When Ga on As's site next to Ga on As's site in zinc-blende GaAs in F-43m (charge -1, spin 1/2, about C1 symmetry) is calculated with DFT-HSE06 (remark: sensitive to the k-mesh), the total spin population on the As atoms is 0.40 electrons and the total spin population on the Ga atoms is 0.60 electrons.

When the band of the bend of SiH bonded to two Ge and Si (the lower in wavenumber of 2 such; one mode per cell) at the reacting site after the step SiH2* → SiH* + H* (bridging neighbouring atoms of two dimers in one row (Ge and Ge)) on otherwise adsorbate-free Si(001)(2×1) (slab model with a cell area of 2.4 nm²) is calculated with rev-vdW-DF2 (remark: not checked against measurements; the product may have lower forms), the infrared intensity I⊥ (per cell, field perpendicular to the surface plane) is 0.0 km/mol.

We ran rev-vdW-DF2 on the surface reaction SiClI2_ads → SiI2_ads + Cl_ads on NiSi(010) terminated by both Ni and Si atoms (axis convention b < a < c) (remark: not checked against measurements) and found that its reaction energy for separately adsorbed reactants and products is -0.81 eV.

When a Ga atom (bonded to 4 O; 3.30 Å from the defect) at interstitial H (charge +1; as a hydroxyl; nearest metals Ga at 2.4 Å, Ga at 2.7 Å, Ga at 3.1 Å, Ga at 3.3 Å and Ga at 3.3 Å) in amorphous Ga2O3 is calculated with HSE06 on r²SCAN geometries (remark: such values missed their lab check; a learned potential made the glass), the gallium-71 quadrupolar coupling C_Q is 37.0 MHz.

When the aqueous oxidation of the Si-As bond of SiF3-AsH2 (a cluster model of arsenic-doped silicon) by peracetic acid (3 additional explicit water molecules, 1 M etchant, stepwise oxidation) is calculated with B3LYP-D4/C-PCM (remark: this method missed its lab check), the Gibbs free energy increase at 25 °C between the two points that define the ωB97M-V barrier is 38.7 kJ mol⁻¹.

When Ti5 cluster on Rh(111) (energetically preferred flat adsorption geometry) is calculated with DFT-PBEsol, the closest Ti···Ti contact within the cluster is 3.06 angstrom, the d_min to surface Rh is 2.16 angstrom, the net Bader charge of the cluster is 4.63 e, the cluster-projected net spin moment, Hirshfeld scheme is 0.0 μ_B and the binding energy of the cluster to the surface, relative to the free cluster in the same frozen geometry (positive if bound) is 24.51 eV.

We ran ωB97M-V//ωB97X-D3(BJ) on the reactant complex of the gas-phase addition W((CH3)3CN)2(N(CH3)2)2 + N2H4 → W((CH3)3CNH)((CH3)3CN)(N(CH3)2)2(NH2NH) (S = 0) (remark: not checked against measurements) and found that its 298 K enthalpy referenced to the isolated reactants is -25.0 kJ mol⁻¹.

We ran r²SCAN-D4/SMD//B3LYP-D4 on the oxidation by aqueous H2O2 of the Si–Si bond in silicon modeled as a Si(SiH3)(OH)2–SiH3 cluster (2 additional explicit water molecules, 1 M etchant, stepwise oxidation) (remark: this method missed its lab check) and found that its Δ‡G at 25 °C (greatest increase from the reactants or any preceding local minimum) is 63.8 kJ mol⁻¹ and its log10 of the per-bond transition state theory rate in s⁻¹ at 25 °C in 1 M etchant is 1.6.

When a C atom (bonded to 3 H and Al; one of 2 alike) of intact adsorbed AlHMe2 on a-HfO2 functionalized with OH at 6.7 groups/nm² (adsorbed at an areal density of 0.84/nm²) is calculated with PBEsol ΔSCF on r²SCAN+rVV10 geometries (remark: not checked against measurements; one small patch, and a learned potential made the glass), the core-level C 1s binding-energy shift (relative to C bonded to 3 H and Al in gaseous AlHMe2) is -1.96 eV.

We ran RPBE//rev-vdW-DF2 on Ru(C2H5)Cl(CO)3 adsorbed on Al/Ru-terminated RuAl(110) (remark: the same calculation in rev-vdW-DF2 missed its lab check; a ligand is bound by another atom than usual) and found that its formation energy relative to Ru(s), CH4(g), H2O(g), HCl(g) and H2(g) is 5.49 eV.

We ran DFT-r2SCAN on an N vacancy near the interface of SiO2 on GaN(1-100) (4.4 Å into the GaN from interface 1, at a site bonded to 4 Ga) (remark: one site in one model; the same calculation in HSE06 missed its lab check) and found that its energy of the +1/0 transition level relative to the valence-band edge of GaN is 2.28 eV.

When the etch step (*O)2SiF2 + HF(g) + NH3(g) → (*O)SiF3 + *OH + NH3(g) (HF breaking the Si-O back bond, with NH3 as the proton's relay; once the site has reacted with 2 HF) on α-quartz SiO2(0001) with a bare, siloxane-reconstructed surface (lateral cell size: 1.44 nm²) is calculated with HSE06-D3(BJ)//r²SCAN+rVV10 (remark: one edge is a state of the slab's back), the computed gap between the highest occupied and lowest unoccupied levels of the thin slab before reaction, including surface states is 7.52 eV, the HOMO level of the slab before the etch step (E_vac = 0) is -9.76 eV, the energy of the lowest unoccupied state of the initial slab, referenced to vacuum is -2.25 eV, the computed thin-slab band gap including surface states after the reaction step and removal of any gaseous product is 7.45 eV, the vacuum-referenced energy of the slab's highest occupied state after reaction and desorption of any volatile product is -9.58 eV and the lowest unoccupied eigenvalue of the reacted slab, referenced to the vacuum level, with no gas-phase products present is -2.13 eV.

We ran r²SCAN+rVV10 on Zn and Zr co-doped wurtzite GaN (8.33% and 8.33% of cation sites, respectively) ((0001) epitaxial film, +2% biaxial strain, alloy modeled by one Ga40Zn4Zr4N48 SQS) (remark: this method missed its lab check) and found that its ion-clamped dielectric constant perpendicular to c is 5.90 and its ε∞,∥ is 6.00.

We ran HSE06 ΔSCF on a Zr atom (bonded to 7 O at 2.06 to 2.28 Å; 3.3 Å from the defect's centre; 4.9 Å into the amorphous ZrO2 from the other interface) at interstitial H (charge +1; 5.1 Å into the amorphous ZrO2 from the interface) in a stack of a-ZrO2/a-Al2O3 stack (remark: atoms' shifts narrowly missed their lab check; one small model of the interface; includes a wider rearrangement of the stack) and found that its ΔEB(Zr 3d) referenced to the average line position inside the a-ZrO2 layer without the defect is -0.12 eV.

We ran r²SCAN ΔSCF on r²SCAN+rVV10 geometries on a Ru atom (in a molecule with no bond to the surface; bonded to 10 C) of intact adsorbed Ru(EtCp)2 on Ru(0001), with a full layer of H in fcc hollows (coverage 0.99 per nm²) (remark: not checked against measurements; a charge-transfer final state, so the main line may lie higher; less sure for a transition metal in a compound) and found that its core-level Ru 3d5/2 binding-energy shift (relative to Ru bonded to 10 C in gaseous Ru(EtCp)2, after adding the adsorbate-free surface's work function) is -0.59 eV and its final-state (screening) part of the Ru 3d5/2 shift (relative to Ru bonded to 10 C in gaseous Ru(EtCp)2, after adding the adsorbate-free surface's work function) is -1.17 eV.

We ran a mean-field microkinetic model on optB88-vdW//rev-vdW-DF2 (worse than guessing on published processes) on thermally activated (plasma-free) ALD of CoSi on CoSi(100) exposing both Co and Si, half-cycles in the order CoH(PF3)4, SiH2I2 (doses: 10 Pa for 2 s then 100 Pa for 10 s, with 5 s purges) (remark: this model missed its lab check; growth from the precursor alone may be false; some by-products' volatility is assumed; no growth of CoSi, with solid SiP favoured; that may be false, as this functional puts deposition too far uphill) and found that its net GPC (Co, 100 °C) is 0.00 atoms/nm², its net GPC (Si, 100 °C) is 0.00 atoms/nm², its net GPC (Co, 200 °C) is 0.00 atoms/nm² and its net GPC (Si, 200 °C) is 0.0069 atoms/nm².

When one B atom on free-standing monolayer h-BN with a four-atom hole (one B and its three neighbours) (where it lands) is calculated with RPBE-D3(0) on r²SCAN+rVV10 geometries (remark: bonds of the sheet break open), the M_tot (spin) is 1 μ_B.

We ran r²SCAN+rVV10 on the reaction Si-N + HCl → Si-Cl + H-N of one molecule with one Si-N bond in amorphous phase of Si4O5N2 (one site selected as typical, initial bond length 1.73 Å, attacked Si linked to 2 O and 2 N, leaving-group N to 3 Si at 123° and 125° to the bond being broken) (remark: barely checked against measurements; a learned potential made the glass; probably about 0.2 eV too low, to judge by coupled cluster on molecules; the attacked bond doesn't fully break; a higher saddle may lie on the way) and found that its energy of the transition state with respect to the separated reactants (free molecule and glass) is 1.10 eV and its barrier height from the molecule's lowest-energy configuration adjacent to the bond is 0.71 eV.

We ran ωB97M-V/SMD//B3LYP-D4 with no outer waters on the aqueous conversion of [TaO(C2H3O2)2(OH)2(H2O)]⁻ (distorted octahedral, singlet, ligand bound by 2 carboxyl O) to [Ta(C2H3O2)2(OH)4]⁻ (octahedral, singlet, ligand bound by 2 carboxyl O) (balanced by liquid water; ligand, in any protonation state: acetate) (remark: not checked against measurements) and found that its Gibbs energy change under standard-state conditions at 25 °C is -2.3 kJ mol⁻¹.

We ran r²SCAN on r²SCAN+rVV10 geometries on a freestanding (110)-oriented tetragonal Hf0.5Zr0.5O2 (P42/nmc) thin film with a thickness of 2 cation layers (indexed on a 3.6 × 3.6 × 5.2 Å cell, Hf and Zr in alternate planes, in-plane lattice relaxed, with areas as cut, bare) (remark: not checked against measurements; the film left that phase as it relaxed, and what it became depends on the search) and found that its surface excess energy per unit area relative to the parent crystal, averaged over both sides is 0.732 J/m2, its ΔE vs. bulk monoclinic (P21/c) is 713.0 meV per cation and its abs(E_vac(top face) − E_vac(bottom face)) is 0.00 eV.

When a Mn-on-Y substitution in C-type Y2O3 (6-coordinate Y site, mean Y–O bond length 2.28 Å, spin-only moments 3 μB (charge +1) and 4 μB (charge 0)) is calculated with DD-r²SCAN (remark: the host also self-traps holes; such values missed their lab check), the vertical optical emission energy, defect to valence band, charge 0 before capture is 0.88 eV and the E_abs for hole photoemission to the valence band from q = +1 (vertical) is 4.09 eV.

When gaseous CdCl (name: cadmium monochloride) is calculated with binary-encounter-Bethe (BEB) theory on G0W0 levels//ωB97X-D3(BJ) (remark: not checked against measurements), the electron energy at the peak of the ionisation cross section is 68 eV.

We ran DFT-HSE06 on substitutional Ge paired with substitutional Mg in cubic diamond (C) (charge -1, spin 1/2, about Cs symmetry, nucleus: C with 4 C at 1.51 to 1.55 Å, 4.37 Å from the atom with the most spin, mean of 2 alike) and found that its ¹³C hyperfine A-tensor eigenvalue closest to zero is 14.4 MHz, its ¹³C hyperfine principal value A2 (intermediate in magnitude) is 14.7 MHz, its ¹³C hyperfine principal value Azz (largest in magnitude) is 18.2 MHz and its core-polarization correction to the ¹³C Fermi-contact hyperfine coupling is -0.59 MHz.

We ran ωB97M-V/C-PCM//B3LYP-D4 on Si-C bond scission in Si(OSiH3)(OH)2-CH3 (low-k SiCOH cluster model) by aqueous F⁻ in the presence of NH4⁺ (reactants plus 3 explicit H2O, preformed etchant complex conc. 1 M, associative mechanism) (remark: this method missed its lab check; the change with temperature is unreliable) and found that its log10 of the per-bond transition state theory rate in s⁻¹ at 80 °C with 1 M preformed etchant complex is -12.9.

When an extra Cl atom in amorphous TiSi (in one cell, at the highest saddle of the easiest endless path, with nearby atoms Ti 2.27, Ti 2.32, Ti 2.34, Ti 2.51, Si 2.60 Å away) is calculated with DFT-r2SCAN (remark: a learned potential made the glass), the net Bader charge of the chlorine atom is -0.99 e, the approximate partial atomic volume of chlorine is 24.8 Å³ and the largest shift in a host atom's position (one silicon atom) is 1.03 angstrom.

We ran G0W0@ωB97X-D3(BJ)//ωB97X-D3(BJ) on gaseous VHEt3 (name: triethylhydridovanadium) (remark: not checked against measurements) and found that its IE of occupied level 1, numbered from the top with degenerate levels merged is 7.8 eV, its IE of occupied level 2, numbered from the top with degenerate levels merged is 9.1 eV, its IE of occupied level 3, numbered from the top with degenerate levels merged is 9.2 eV, its IE of occupied level 4, numbered from the top with degenerate levels merged is 9.4 eV, its IE of occupied level 5, numbered from the top with degenerate levels merged is 9.4 eV and its IE of occupied level 6, numbered from the top with degenerate levels merged is 9.5 eV.

We ran optB86b-vdW on a bilayer of GaSe-type GaInS2 (S-In-Ga-S from the bottom) on SnSe2 sliding from AbC AbbA to AbC BccB stacking (stacking notation starts at the bottom, capitals mark anions, common in-plane lattice imposed on the layers) (remark: not checked against measurements; sensitive to the choice of valence shells) and found that its interlayer binding energy (in AbC AbbA stacking) is 19.78 meV/Å², its energy barrier to sliding out of AbC AbbA stacking is 18.99 meV per unit cell, its activation energy for interlayer sliding per unit area from AbC AbbA stacking is 1.540 meV Å⁻², its interlayer sliding barrier for sliding away from AbC BccB stacking is 13.41 meV per unit cell and its peak interlayer shear stress (out of AbC AbbA stacking) is 338 MPa.

We ran DFT-r2SCAN on a freestanding 2.98-nm-thick (001)-oriented thin film of TiSi2 in Fddd (axes a, b, c in increasing length, film of 14 atomic layers with an ordered F adsorbate layer of 5.1 atoms per nm² on top, conduction along [100] at 300 K) (remark: not checked against measurements) and found that its ballistic-limit G/W is 20.4 G₀/nm, its area-specific ballistic conductance G_bal/A is 0.530 ×10¹⁵ S/m², its area-normalized ballistic conductance relative to bulk is 0.792, its fraction of bulk conductivity at the same constant scattering time is 0.634 and its ballistic conductance relative to the clean film along the same crystal direction is 0.973.

We ran DFT-HSE06 on Hf on In's site next to interstitial F in bixbyite In2O3 in Ia-3 (charge +1, spin 1/2, on the In site with 6 O at a mean 2.19 Å, about C1 symmetry, nucleus: In with 6 O at 2.09 to 2.23 Å, 2.13 Å from the atom with the most spin) (remark: a lower, rearranged state exists) and found that its quadrupolar coupling constant CQ of ¹¹⁵In is 135 MHz, its electric field gradient asymmetry parameter is 0.57, its integrated spin magnetization in the atom's Voronoi volume is -0.005 electrons, its integrated s spin density inside the atomic PAW sphere is -0.004 electrons and its spin-up minus spin-down p occupation in the atom's PAW sphere is -0.006 electrons.

When a Mg-on-In substitution paired with antisite P on the In sublattice in InP (charge +1, Cs symmetry, local vibrational mode: the 11th highest of 12 found about its light atoms, in a phonon gap) is calculated with DFT-r2SCAN (remark: further local modes may be missing), the KE(defect P)/KE(mode) is 0.23, the weight in the mode's kinetic energy distribution (KED) of a single P at 2.27 Å from the defect P, highest of 3 such atoms is 0.17, the 2nd largest fractional contribution to the kinetic energy of the mode among the 3 phosphorus atoms 2.27 Å from the defect's phosphorus atom is 0.15, the proportion of the mode's vibrational kinetic energy localized on one P neighbor 2.27 Å from the P of the defect (3rd highest of 3 such neighbors) is 0.07, the fractional contribution to the mode kinetic energy from one P neighbor 2.23 Å from the defect's P is 0.05 and the KE(defect Mg)/KE(mode) is 0.02.

When the band of the N-C stretch of CH3 bonded to N (mixed with the N-C stretch of CH2 bonded to C and N; the higher in wavenumber of 2 such; one mode per cell) at the reacting site after the step Hf(NEtMe)4 → Hf(NEtMe)3* + NEtMe* on bare beta-Si3N4 (0001) (slab model with a cell area of 1.5 nm²) is calculated with rev-vdW-DF2 (remark: the product may have lower forms), the mean bond length ⟨r⟩ of the stretching bonds is 1.461 angstrom.

We ran HSE06 on r²SCAN geometries on an O atom (bonded to 2 In and 1 Ga at 1.79 to 2.11 Å) in amorphous In-Ga-O with In:Ga = 1:2 (melt-quench model no. 5, without defects) (remark: such values missed their lab check; a learned potential made the glass) and found that its C_Q (e²qQ/h) of ¹⁷O is 3.85 MHz.